Compound, Space group, Case, Functional, Remark, Mean electron mass [electron masses]
silver bifluoride, "P6₃/mmc, hexagonal", +2.4% (0001) biaxial strain, GGA-PBEsol, -, 0.56
3R-copper aluminum oxide, -, uniaxial strain ε = -2% along [0001], GGA-PBEsol, -, 0.72
iridium pernitride, "P2₁/c, monoclinic", uniaxial strain ε = +1% along [010], MS1, -, 1.48
Pb2SSe, -, "sheet, +1.6% biaxial strain in its plane", r²SCAN, -, 0.19
C₃Si₃N₈, "P-6, hexagonal", -, GGA-PBEsol, -, 0.49
sulfur dioxide, "Aea2, orthorhombic", under 2 GPa, LDA, -, 1.44
Li2AgAsI6, R-3, at 4 GPa, HSE, doubtful, 0.39
strontium trisulfide, "Aea2, orthorhombic", +2.4% (001) biaxial strain, r²SCAN, doubtful: two programs disagree under PBEsol, 0.89